| Crystal | Symmetry | System | Theory | Remark | Result |
|---|---|---|---|---|---|
| Ca<sub>2</sub>TiPbO<sub>6</sub> (calcium titanium lead oxide) | Fm-3m | - | r²SCAN | doubtful | hole mass (harmonic mean over directions) 1.174 m_e |
| Ba4SrAu2S7O | Cm | - | r²SCAN | - | hole mass (harmonic mean over directions) 0.831 m_e; energy of mixing from Ba4SrAu2O8 and Ba4SrAu2S8 in the I4/mmm structure 32.10 meV/atom |
| Sn<sub>3</sub>Pb<sub>5</sub>O<sub>12</sub> (tin lead oxide) | P1 | - | GGA-PBEsol | doubtful | hole mass (harmonic mean over directions) 2.856 m_e |
| ordered Ga<sub>0.2</sub>Al<sub>0.8</sub>As | I-4 | - | GGA-PBEsol | - | hole mass (harmonic mean over directions) 0.205 m_e; shear modulus (Hill average) 40.14 GPa; Young's modulus (Hill average) 101.5 GPa; Poisson's ratio (Hill average) 0.264; Vickers hardness (empirical estimate) 6.061 GPa |
| Mg2ZnSTe2 | Imm2 | - | GGA-PBEsol | doubtful | hole mass (harmonic mean over directions) 0.369 m_e |
| AgAu3C4N4S4 | Pm | - | r²SCAN | doubtful | hole mass (harmonic mean over directions) 0.789 m_e |
| Cu2CdTiS2Se2 | C2 | - | MS-PBEl | doubtful | hole mass (harmonic mean over directions) 0.942 m_e |
| ordered PbS<sub>0.5</sub>Se<sub>0.5</sub> | P-4m2 | - | r²SCAN | - | hole mass (harmonic mean over directions) 0.580 m_e |
| SrMg<sub>2</sub>AsP | P-3m1 | 2/2 superlattice | GGA-PBEsol | - | hole mass (harmonic mean over directions) 0.311 m_e; shear modulus (Hill average) 39.96 GPa; Young's modulus (Hill average) 96.25 GPa; elastic constant C11 108.0 GPa; elastic constant C12 33.03 GPa; elastic constant C13 28.13 GPa |
| InAlS3 | R32 | - | TASK | - | hole mass (harmonic mean over directions) 0.715 m_e |
| ordered Rb<sub>0.5</sub>K<sub>0.5</sub>Sr<sub>0.75</sub>Ca<sub>0.25</sub>As | Fmm2 | - | optB88-vdW | - | hole mass (harmonic mean over directions) 0.844 m_e |
| Ga2Sb2Te5Se | Cm | - | LDA | - | hole mass (harmonic mean over directions) 0.492 m_e |
| ordered Mg<sub>0.2</sub>Cd<sub>0.6</sub>Hg<sub>0.2</sub>Se<sub>0.2</sub>Te<sub>0.8</sub> | Cm | - | r²SCAN | - | hole mass (harmonic mean over directions) 0.222 m_e; highest zone-centre vibration of the computed cell 254.4 cm⁻¹; energy of mixing from Cd4HgSeTe4 and Mg4HgSeTe4 in the Imm2 structure 5.624 meV/atom |
| CaTc<sub>2</sub>O<sub>8</sub> (calcium technetium oxide) | P-3m1 | - | r²SCAN+D3(BJ) | doubtful | hole mass (harmonic mean over directions) 3.192 m_e |
| C<sub>2</sub>BiSbO<sub>6</sub> | R3m | - | rVV10 | doubtful | hole mass (harmonic mean over directions) 0.562 m_e |
| Rb<sub>3</sub>LaI<sub>6</sub> (rubidium lanthanum iodide) | C2/m | - | GGA-PBEsol | doubtful | hole mass (harmonic mean over directions) 6.744 m_e |